Compound  System  Functional  Remark  Ru 3d5/2 core-level binding energy (CLBE, Fermi-level reference, aligned to one measured peak) [eV]  Ru 3d5/2 binding energy shift relative to the substrate peak [eV]  Ru 3d5/2 CLS in the initial-state approximation, relative to the substrate peak [eV]  Ru 3d5/2 final-state shift vs. the substrate line [eV]
clean (0001) surface of ruthenium  surface Ru atom (bonded to 9 Ru, and to Cl of the adsorbate; level with the adsorbate-free surface's top heavy atom; one of 4 alike) beside intact adsorbed TaCl5, coverage = 0.99/nm2  r2SCAN ΔSCF on r2SCAN+rVV10 geometries  its lab check passed, but had no case like this  279.65  -0.35  -0.29  -0.06